Within r²SCAN+rVV10, tetrakis(tert-butoxo)hafnium adsorbed on chlorinated monoclinic HfO$_{2}$($\bar{1}$11) surface with 2.3 terminal and 6.9 bridging Cl atoms per nm² (supercell area of 1.31 nm²) (remark: includes the strain of a crowded layer) is found to have a shortest distance from the molecule's H to the surface's Cl of 2.81 Å and a net Bader charge of the adsorbed molecule of 0.01 e.
Within transition-state theory on optB88-vdW//r²SCAN+rVV10, the reaction [C3H3N2]* + Ru(tmm)(CO)3 → [C3H3N2]Ru(tmm)(CO)2* + CO (Ru(tmm)(CO)3 = tricarbonyl(trimethylenemethane)ruthenium) at a full inhibitor layer of imidazole (bound by imidazole → C3H3N2* + ½ H2; 3.9 per nm²), less one molecule per cell, on TiN (100), bare (lateral cell area 1.78 nm², under 10 Pa of gas) (remark: not checked against measurements; an unconfirmed saddle; with estimated vibrations) is found to have a log10 of the net rate per site in s⁻¹, ignoring competing reactions (150 °C) of -2.6, a log10 of the net rate per site in s⁻¹, ignoring competing reactions (250 °C) of -1.2 and a log10 of the net rate per site in s⁻¹, ignoring competing reactions (350 °C) of -1.3.